First-principles data

| Formula | Space group | System | Functional | Remark | Result |
|---|---|---|---|---|---|
| AgAlHfPd | F-43m, cubic | Pb at the Al position (PbAl), site fraction 1/8 | r2SCAN | - | lattice constant a 6.502 Å; mean distance from the doped site to its 8 nearest neighbours 2.949 Å; change in volume per atom 1.657 % |
| AsCrTi | P-62m, hexagonal | neutral Cr antisite on the As site (CrAs) (next to 3 Cr and 6 Ti), supercell of 27 atoms | PBEsol | - | density of states within about 0.4 eV of the Fermi level 0.661 states/eV per atom |
| Ca4MgS4Te | Immm, orthorhombic | - | SevenNet-0 (machine-learned potential) | - | elastic Debye temperature 324.8 K |
| AlAsSiS | - | In substituting for Al in a sheet, 1 in 12 | HSE06 | doubtful | electron affinity 3.7 eV |
| C15 Ir2Sc | Fd-3m, cubic | - | PBEsol | - | density of states within about 0.4 eV of the Fermi level 0.783 states/eV per atom |
| Ni5GeS2 | I4/mmm | - | rVV10 | - | elastic constant C33 72.74 GPa; elastic constant C44 22.54 GPa; Poisson's ratio (Hill average) 0.271 |
| Mo2Re2S5Te3 | Pm | - | HSE06 | - | density of states within about 0.4 eV of the Fermi level 0.318 states/eV per atom |
| (101) Al3Co2Cu surface | P4/mmm, tetragonal | 13.4 Å thick film | r2SCAN | doubtful: the cells may be in different spin or electronic states, so their differences needn't come from the stated change | work function 4.1 eV |